Simulation summary

Calculations on Co2NiGa (space group P4/mmm) (spins up-down-up-down) with DFT-LDA yield a net moment of 0.00 μB per atom.
With DFT-LDA, we obtain for MnCoNi2 (space group No. 12) a net moment of 0.17 μB per atom.
With DFT-LDA, we obtain for Ca2MnI6 (space group No. 162) (P = 1 GPa) a net moment of 0.56 μB per atom.
Calculations on Mn3FePb2F12 (space group No. 5) with LDA+U yield a net moment of 1.06 μB per atom.
Calculations on CoCu3Al (space group No. 107) with DFT (PBEsol) yield a net moment of 0.26 μB per atom.
With PBEsol+SOC, we obtain for MoPO5 (space group No. 15) (P = 4 GPa) a net moment of 0.14 μB per atom.
With hybrid DFT (HSE06), we obtain for IrCo3Ni (space group No. 44) (biaxially strained by +1% in the (010) plane) a net moment of 0.00 μB per atom.
Calculations on TaIrCo6 (space group No. 123) with TM yield a net moment of 0.81 μB per atom.
Calculations on Mo4Cr3WMn4Al4 (space group No. 215) with TM yield a net moment of 0.51 μB per atom.
Calculations on Na2MnSnSe4 (space group No. 82) with PBEsol+SOC yield a net moment of 0.00 μB per atom.
Calculations on Ni3Ag2Cu2 (space group No. 12) with SOGGA yield a net moment of 0.16 μB per atom.
With HISS, we obtain for InFeGaF6 (space group No. 5) (moments aligned in the same direction) a net moment of 0.44 μB per atom.
With DFT (r2SCAN), we obtain for Nb2Co7 (space group No. 12) (biaxially strained by -0.8% in the (100) plane) a net moment of 0.99 μB per atom.
With N12, we obtain for Na2CoSe2 (space group Ibam) (spins up-up-down) a net moment of 0.16 μB per atom.
Calculations on UPd2Si2 (space group No. 139) with mBEEF yield a net moment of 0.00 μB per atom.
With DFT (PBEsol), we obtain for VS (space group Cmcm) (on the lattice of VSe) a net moment of 0.00 μB per atom.
Calculations on RuCo4NiPt2 (space group No. 166) with BEEF-vdW yield a net moment of 1.33 μB per atom.
Calculations on Mn4OsGe (space group No. 65) with DFT (PBEsol) (remark: doubtful) yield a net moment of 0.21 μB per atom.
Calculations on CsMnBr3 (space group No. 194) (biaxially strained by +2% in the (0001) plane) with DFT (r2SCAN) (remark: not the ground state) yield a net moment of 1.00 μB per atom.
With optB88-vdW, we obtain for Mn2Fe5In (space group I4/mmm) (on the lattice of Mn2Fe5Al) a net moment of 1.17 μB per atom.
With AM05, we obtain for Rb3ReH6 (space group No. 225) a net moment of 0.20 μB per atom.
Calculations on hexagonal Gd2O2S (+2.25% biaxial strain parallel to (11-20), zero out-of-plane strain) with HSE03 yield a net moment of 2.80 μB per atom.
Calculations on ScTi2NiO6 (space group No. 146) with DFT (PBEsol) yield a net moment of 0.10 μB per atom.
With GAM, we obtain for Co4InSn2Sb (space group No. 139) (keeping the Ag4InSn2Sb lattice) a net moment of 0.83 μB per atom.
Calculations on Sm4SbSe3 (space group No. 139) (-3% biaxial strain parallel to (001), zero out-of-plane strain) with hybrid DFT (HSE06) (remark: doubtful: the cells may be in different spin or electronic states, so their differences needn't come from the stated change) yield a net moment of 2.88 μB per atom.
Calculations on Mn2GeAl (space group No. 123) with DFT (r2SCAN) yield a net moment of 1.15 μB per atom.
With v2-sregTM, we obtain for Co2Ga2Se5 (space group No. 164) (P = 3 GPa) a net moment of 0.22 μB per atom.
Calculations on HfZrIr2Co2Tl2 (space group P-4m2) with DFT (r2SCAN) yield a net moment of 0.29 μB per atom.
In the lab, Fe (fcc, Fm-3m) shows a saturation moment per atom of 2.5 μB (film, metastable fcc, epitaxial, high-spin, lattice constant 3.65 A). Calculations on fcc Fe (space group Fm-3m) (-1.5% uniaxial strain along [110], other dimensions held) with DFT (r2SCAN) yield a net moment of 2.79 μB per atom.
With DFT (PBEsol), we obtain for CrPdNi2 (space group No. 22) a net moment of 0.00 μB per atom.
With HISS, we obtain for Ruddlesden–Popper Sr3Ru2O7 (space group No. 139) (biaxially strained by -1% in the (110) plane) a net moment of 0.33 μB per atom.
Calculations on Ti2NbMoSe8 (space group No. 8) (+1.5% biaxial strain parallel to (100), zero out-of-plane strain) with HISS yield a net moment of 0.25 μB per atom.